formula  space group  case  method  remark  result
[Sn(HO2)(OH)4(H2O)]⁻(aq)  -  octahedral, singlet, ligand bound by 1 O, protonated at O; ligand, in any protonation state: peroxide  B3LYP-D4/C-PCM with no outer waters  -  maximum harmonic vibrational wavenumber 3796 cm^-1
reaction MoCpN* → Mo(Cp)* + N* on Mo/N-terminated β-Mo2N(001)  -  -  optB88-vdW//rev-vdW-DF2  this method puts whole depositions too far uphill  reaction energy relative to isolated adsorbed species, without coadsorbate interactions 0.04 eV
α-quartz silicon dioxide  P3221  V(O) defect, charge state +2  r²SCAN  such values missed their lab check  O 1s binding-energy shift from the defect-free crystal in the initial-state approximation (average of 2 atoms 1.8 Å from the defect center) 1.92 eV; O 1s binding energy shift relative to defect-free bulk in the initial-state approximation (single atom 1.9 Å from the defect centre) 1.84 eV; initial-state O 1s core-level binding-energy shift relative to the perfect crystal (single atom 3.3 Å from the defect center, lower value of the 2 inequivalent sites at that distance) 1.29 eV; O 1s BE shift vs. defect-free bulk in the initial-state approximation (single atom 3.3 Å from the defect centre, higher-valued of 2 environments at this distance) 3.96 eV; O 1s binding energy shift relative to defect-free bulk in the initial-state approximation (single atom 3.5 Å from the defect centre) 2.79 eV; O 1s binding energy shift relative to defect-free bulk in the initial-state approximation (single atom 3.7 Å from the defect centre) 2.78 eV
loss of the cyclic CCHCHCHCHCH ligand from adsorbed Ru(cyclo-CCHCHCHCHCH) to the Ru(10-11) surface, leaving Ru*  -  -  harmonic transition-state theory on optB88-vdW//rev-vdW-DF2  the same calculation in rev-vdW-DF2 missed its lab check on barriers  log10(kf/s⁻¹) at 200 °C 8.2; log10(kf/s⁻¹) at 300 °C 9.1; log10(kf/s⁻¹) at 400 °C 9.7; log10 kb (s⁻¹ per site, unit coverages) at 300 °C 7.8